Computed values

BaPr2PdO5 (P4/mbm)
functional: r²SCAN
particle elongation (Gibbs–Wulff construction): 1
flatness of the equilibrium crystal habit: 1.131
mean specific surface energy of the Wulff polyhedron: 1.32 J/m²
nanoparticle formation energy (size 5 nm): -2.662 eV per atom